## trigonal ordered MoS1.25Se0.75 [P3m1, #156], +2.4% biaxial strain in the (0001) plane
SCAN results
remark: doubtful: the gap is so narrow that the bands may be inverted
effective mass of electrons: 0.70 m0